First-principles data

With HSE06 hybrid DFT, we obtain for a Mo substitutional on Ge in a-Ge33.33O66.67 (site-averaged) (remark: this method failed its lab check; a learned potential made the glass) an Anderson effective correlation energy U for the +1 charge state of 1.62 eV and an Anderson effective correlation energy U for the 0 charge state of 1.58 eV.